First-principles data

harmonic transition-state theory on rev-vdW-DF2 predicts that the transfer of one hydrogen atom from HCOOH* to the surface, leaving HCOO*, on Ir(111) initially covered with 1.9 EtCp groups/nm² (1.61 nm² of surface per periodic cell) (remark: this method missed its lab check on clean surfaces' barriers) has a log10(kf/s⁻¹) at 200 °C of 10.9, a log10(kf/s⁻¹) at 300 °C of 11.0, a log10(kf/s⁻¹) at 400 °C of 11.0 and a log10 of the reverse rate coefficient in s⁻¹ per surface site at 300 °C, for unit coverages of the reacting species of 7.7.
harmonic transition-state theory on RPBE//rev-vdW-DF2 predicts that the reaction CHOH* → HCO* + H* on Rh(100) (remark: further bonds break past the saddle) has a log10(kf/s⁻¹) at 200 °C of 8.5, a log10(kf/s⁻¹) at 300 °C of 9.4, a log10(kf/s⁻¹) at 400 °C of 9.9 and a log10 of the reverse rate coefficient in s⁻¹ per surface site at 300 °C, for unit coverages of the reacting species of 4.6.
harmonic transition-state theory on r2SCAN+rVV10//rev-vdW-DF2 gives the reaction MoCp(CO)2(NO)* → Mo(CO)2(NO)* + (Cp)* on Mo(110) precovered with 11.4 O per nm² (1.75 nm² of surface per periodic cell) (remark: the same calculation in rev-vdW-DF2 missed its lab check on clean surfaces' barriers; the layer rearranges into a higher form than its reference, and a lower one may exist; the layer has a lower arrangement that the search missed; may be too fast, as any rise to the separated fragments isn't counted) a log10(kf/s⁻¹) at 200 °C of -24.5, a log10(kf/s⁻¹) at 300 °C of -17.9 and a log10(kf/s⁻¹) at 400 °C of -13.2.
harmonic transition-state theory on RPBE//rev-vdW-DF2 predicts that the reaction Ru(EtCp)(dmpd)* → Ru(CH3C(CH)CHC(CH2)CH3)(EtCp)* + H* on Ru(10-15) precovered with 11.8 H per nm² (1.69 nm² cell, dmpd: 2,4-dimethylpentadienyl) (remark: may be too fast, as any rise to the separated fragments isn't counted; the reactant is unbound in this method, so this means little) has a log10(kf/s⁻¹) at 200 °C of 13.0, a log10(kf/s⁻¹) at 300 °C of 13.1 and a log10(kf/s⁻¹) at 400 °C of 13.1.